(11-20) Be2CCaS surface [P3m1], t_film = 5.1 Å
functional: DFT (PBE)
E_vac − E_CBM: 2.1 eV